Computed values

1. amorphous AlOF, ligand transfer F* + AlCl2(CH3) → Cl* + AlFCl(CH3), which hands Cl to a top Al atom (originally bonded to 4 F and 2 O), 1.39 nm² cell: r2SCAN+rVV10 (remark: one site of one small amorphous model; the starting site has a lower form) zero-point correction to the activation barrier (from the adsorbed state) 0.01 eV, zero-point correction to the transition-state energy (relative to the separated reactants) 0.06 eV, zero-point correction to the adsorption energy before reaction 0.05 eV, zero-point correction to the reaction energy (from the separated reactants to the separated products) -0.01 eV